Simulation summary

We ran PBEsol on r2SCAN+rVV10 geometries on a free-standing (-111) film of 6 cation layers cut from monoclinic (P21/c) Hf0.5Zr0.5O2 (Hf and Zr in alternate planes, bare, doped with 2 Sc for Hf and 1 O vacancy per 44 Å² cell, dopants in the second cation layer) (remark: the same calculation in r2SCAN+rVV10 missed its lab check; includes a move of the O vacancy to the surface) and found that its scandium segregation energy relative to the mid-slab position, negative values favorable is -0.291 eV per Sc.